| compound | system | functional | remark | shortest distance from the molecule's Cl to the surface's H [Å] | h(Hf) of the precursor above the uppermost heavy atom of the unperturbed layer [Å] | total Bader charge of the adsorbed molecule [e] |
|---|---|---|---|---|---|---|
| amorphous SiO2 with 4.1×10¹⁴ OH/cm² | dichlorobis(cyclopentadienyl)hafnium adsorbed on a full inhibitor layer of acetic acid (bound by AcOH + OH* → C2H3O2* + H2O; 3.4 per nm²), less one molecule per cell,, A = 1.45 nm² per cell | r2SCAN+rVV10 | one patch of a glass that a learned potential made; the slab has a lower form | 2.27 | 0.4 | 0.04 |